compound; case; theory; remark; result
CoSi2(111) without adsorbates, its outer trilayer consisting of one Co plane between two Si planes; "surface Si atom (bonded to 3 Co and 3 Si, and to O of the adsorbate; 0.1 Å below the adsorbate-free surface's top heavy atom) beside intact adsorbed HCOOH, coverage 0.91 per nm²"; r2SCAN ΔSCF on r2SCAN+rVV10 geometries; "its lab check passed, but had no case like this; at best metastable, as a reacted form is lower"; "Fermi-referenced Si 2p3/2 XPS binding energy calibrated to a single measured peak 99.71 eV; Si 2p3/2 chemical shift referenced to the substrate's own Si 2p3/2 line 0.33 eV; initial-state part of BE(Si 2p3/2) − BE(substrate Si 2p3/2) 0.33 eV; final-state contribution to the Si 2p3/2 core-level shift relative to the substrate peak 0.00 eV"
Si(111) surface with each topmost Si atom capped by one OH; "surface Si atom (bonded to O and 3 Si; 1.7 Å below the surface's top heavy atom; one of 9 alike)"; r2SCAN ΔSCF on r2SCAN+rVV10 geometries; an idealized termination; "Si 2p3/2 ionization potential (IP, relative to vacuum, aligned to one experimental line) 104.40 eV; Si 2p3/2 chemical shift referenced to the substrate's own Si 2p3/2 line 0.78 eV; initial-state part of BE(Si 2p3/2) − BE(substrate Si 2p3/2) 0.39 eV; final-state contribution to the Si 2p3/2 core-level shift relative to the substrate peak 0.39 eV"
clean (010)-oriented NiSi surface (Pnma convention, b shorter than a and c); "surface Si atom (bonded to 4 Ni and Si, and to O of the adsorbate; level with the adsorbate-free surface's top heavy atom) beside intact adsorbed WOCl4, coverage 0.89 per nm²"; RPBE ΔSCF on r2SCAN+rVV10 geometries; "its lab check passed, but had no case like this; the thin slab distorts; the surface is metastable, as it has a lower form; at best metastable, as a reacted form is lower"; "Fermi-referenced Si 2p3/2 XPS binding energy calibrated to a single measured peak 99.94 eV; Si 2p3/2 chemical shift referenced to the substrate's own Si 2p3/2 line 0.26 eV"
a-SiO2 with OH coverage of 4.1 nm⁻²; "Si atom (in Cl2Si; bonded to 2 Cl, and to 2 O of the surface) of the adsorbed product of the step O-H* + O-SiCl3* → (O)2SiCl2* + HCl (earlier: SiCl4 binds at O-H and loses Cl as HCl), coverage 0.69 per nm²"; HSE06 ΔSCF on r2SCAN+rVV10 geometries; "its lab check passed, but had no case like this; one small patch, and a learned potential made the glass; the surface is metastable, as it has a lower form; the product may have lower forms"; "Si 2p3/2 core-electron binding energy (CEBE) from the adsorbate-free substrate's vacuum level on a scale anchored to one measured line 109.59 eV; Si 2p3/2 chemical shift referenced to the substrate's own Si 2p3/2 line 0.68 eV"